{"formula": "KAgBeF5", "sg": "C2/c, #15", "xc": "DFT (r2SCAN)", "largest local spin moment inside an integration sphere [μB]": 0.50, "splitting between spin-up and spin-down bands averaged over the top 1 eV of filled states [eV]": 0.046, "average spin splitting in the lowest 1 eV of unoccupied states [eV]": 0.021, "energy by which the best altermagnetic configuration is favored over the best non-altermagnetic one [meV per magnetic atom]": 0.0}
{"formula": "TlPbCrCl6", "sg": "P312, #149", "xc": "r²SCAN+U+rVV10", "largest local spin moment inside an integration sphere [μB]": 2.75}
{"formula": "Sc4Co3", "sg": "R-3m, #166", "xc": "DFT (r2SCAN)", "largest local spin moment inside an integration sphere [μB]": 1.05}
{"formula": "BaLaMnNbO6", "sg": "P1", "xc": "r²SCAN+U", "largest local spin moment inside an integration sphere [μB]": 4.20}
{"formula": "CrFeRu2", "sg": "Amm2", "xc": "DFT (r2SCAN)", "largest local spin moment inside an integration sphere [μB]": 2.71}
{"formula": "Rb4CdPu3O12", "sg": "Im-3m, #229", "xc": "r²SCAN+U", "largest local spin moment inside an integration sphere [μB]": 2.00}
{"formula": "AgMnAs2O7", "sg": "C2, #5", "xc": "r²SCAN+U", "largest local spin moment inside an integration sphere [μB]": 3.48}
{"formula": "AgZn(SO4)2", "sg": "C2/m", "xc": "DFT (r2SCAN)", "largest local spin moment inside an integration sphere [μB]": 0.45}